| compound | space group | system | theory | result |
|---|---|---|---|---|
| Ir2Si | Pnma | - | HSE06 hybrid DFT | electronic density of states near the Fermi level (within about 0.4 eV) 0.324 states/eV per atom |
| RuCuO4 | Pnc2 | Ti substituting for Ru, 1 in 4 | DFT (PBEsol) | electronic density of states near the Fermi level (within about 0.4 eV) 0.611 states/eV per atom; spin polarisation near the Fermi level -3.40 %; total magnetic moment per cell 0.939 Bohr magnetons; maximum local spin moment 0.314 Bohr magnetons |
| barium magnesium gold silicide Ba₂MgAu₄Si₃ | P4̄m2, no. 115 | neutral magnesium antisite on the silicon site (4-fold site), supercell of 40 atoms | HLE17 | electronic density of states near the Fermi level (within about 0.4 eV) 0.443 states/eV per atom |
| niobium molybdenum nitride NbMoN | P4/nmm, no. 129 | neutral vacant molybdenum site, supercell of 24 atoms | LAK | electronic density of states near the Fermi level (within about 0.4 eV) 0.393 states/eV per atom |
| HfZrAs2S2 | C2 | neutral H interstitial, 30-atom cell | SOGGA | electronic density of states near the Fermi level (within about 0.4 eV) 0.146 states/eV per atom |
| Mo₄GaGeC₂ | P6̄m2, no. 187 | antimony replacing germanium, 1 out of 4 | HSE06 hybrid DFT | electronic density of states near the Fermi level (within about 0.4 eV) 0.441 states/eV per atom |
| Nb₁₄FePt intermetallic | P4/mmm, no. 123 | - | BEEF-vdW | electronic density of states near the Fermi level (within about 0.4 eV) 0.905 states/eV per atom |
| Cs₂NbClI₅ | I4mm, no. 107 | - | DFT (PBEsol) | electronic density of states near the Fermi level (within about 0.4 eV) 0.757 states/eV per atom |
| ZrI₂Cl | Ama2, no. 40 | hafnium replacing zirconium, 1 out of 8 | rVV10 | electronic density of states near the Fermi level (within about 0.4 eV) 0.571 states/eV per atom |
| barium magnesium aluminum germanide Ba₂Mg₃AlGe₄ | P4̄m2, no. 115 | neutral vacant barium site, supercell of 30 atoms | HSE06 hybrid DFT | electronic density of states near the Fermi level (within about 0.4 eV) 0.157 states/eV per atom |
| WAl₁₂ intermetallic | Im3̄, no. 204 | - | HSE06 hybrid DFT | electronic density of states near the Fermi level (within about 0.4 eV) 0.263 states/eV per atom |
| Ta₃W₃Mo intermetallic | R3m, no. 160 | - | DFT (PBEsol) | electronic density of states near the Fermi level (within about 0.4 eV) 0.579 states/eV per atom |
| Ca2MgAu | P4/mmm | neutral Ca-on-Mg antisite, 32-atom cell | r2SCAN meta-GGA | electronic density of states near the Fermi level (within about 0.4 eV) 0.670 states/eV per atom |
| PtNb2S4Se2 | C2/m | - | r2SCAN+rVV10 | electronic density of states near the Fermi level (within about 0.4 eV) 0.152 states/eV per atom |
| V4ZnC2S | P-6m2 | - | r2SCAN+rVV10 | electronic density of states near the Fermi level (within about 0.4 eV) 0.587 states/eV per atom |
| MgLaZn intermetallic | P31m, no. 157 | gallium replacing zinc (next to 6 La and 3 Mg), 1 out of 9 | r2SCAN meta-GGA | electronic density of states near the Fermi level (within about 0.4 eV) 0.786 states/eV per atom |
| Sc₆PtBi₂ intermetallic | P31m, no. 157 | neutral native scandium interstitial, supercell of 27 atoms | HISS | electronic density of states near the Fermi level (within about 0.4 eV) 0.580 states/eV per atom |
| delafossite PdCoO2 | R-3m | Rh substituting for Pd, 14.3% Rh | HISS | electronic density of states near the Fermi level (within about 0.4 eV) 0.072 states/eV per atom |
| Zn₄Si₃GeAs₈ | C2, no. 5 | - | r2SCAN meta-GGA | electronic density of states near the Fermi level (within about 0.4 eV) 0.082 states/eV per atom; alloy formation enthalpy from the Ama2 parent compounds ZnGeAs₂ and ZnSiAs₂ -4.301 meV per atom |
| Pd3Cu3In2 | Pmmm | - | r2SCAN meta-GGA | electronic density of states near the Fermi level (within about 0.4 eV) 0.308 states/eV per atom |
| Ti₃FeIr₂ intermetallic | P4/mmm, no. 123 | - | HSE06 hybrid DFT | electronic density of states near the Fermi level (within about 0.4 eV) 0.409 states/eV per atom |
| In₈N₅As₃ | P3m1, no. 156 | neutral vacant indium site (site 4 of 8), supercell of 48 atoms | PBEsol+D3(BJ) | electronic density of states near the Fermi level (within about 0.4 eV) 0.138 states/eV per atom |
| niobium silicide Nb₃Si₂ | P4/mbm, no. 127 | - | r2SCAN+rVV10 | electronic density of states near the Fermi level (within about 0.4 eV) 0.541 states/eV per atom |
| TaWC | P-3m1 | Nb substituting for Ta (site 2 of 2), 25% Nb | MN12-SX | electronic density of states near the Fermi level (within about 0.4 eV) 0.272 states/eV per atom |